formula  symmetry  system  functional  remark  result
Al2 Fe8 Si1(100)  C2/m, monoclinic  5.0 Å film  HSE06  -  calculated band gap 0.00 eV
In2GaTe3  I4/mmm  (100) surface, 6.4 Å film  PBEsol  -  work function Φ 4.70 eV
FeAl6  Cmcm  Ta substituting for Al (site 2 of 3), 1 in 24  vdW-DF-C09  doubtful: it includes the strain energy of another functional's geometry  substitutional energy 0.05 eV
C15 NbCr2  -  -  BLYP  -  average DOS within approximately ±0.4 eV of the Fermi level 1.185 states/eV per atom
ordered Cs0.5K0.5C(010)  Pnma, orthorhombic  11.7 Å film  HISS  doubtful: it includes the strain energy of another functional's geometry  surface energy 0.26 J m⁻²
ordered Cs0.5Li0.5I  P4/nmm, tetragonal  -  DSH  -  calculated widest DOS gap near the Fermi level EF 5.973 eV; calculated E_LUMO − E_HOMO 5.973 eV
Hf1 Pt9 Zn2  P4/mmm, tetragonal  substitutional Ni impurity at the Pt site (site 3 of 4), 1 in 18  vdW-DF2  -  average DOS within approximately ±0.4 eV of the Fermi level 0.873 states/eV per atom
Al1 N1 O2 Zn2  Cmc21, orthorhombic  substitutional Cu impurity at the Zn site, 1 in 12  r2SCAN+D3(BJ)-ATM  -  substitutional energy 2.38 eV